Calculated properties

According to RPBE//rev-vdW-DF2, the reaction Mo(CH3)F4* → MoF4* + CH3* on Mo(110) (remark: this method puts whole depositions too far uphill) has a reaction energy (each species adsorbed separately) of -0.69 eV.

At the rev-vdW-DF2 level, the reaction CCHCCHCHO* → CCHCCHCO* + H* on Ru(0001) (remark: not checked against measurements) shows a reaction energy (each species adsorbed separately) of -0.36 eV.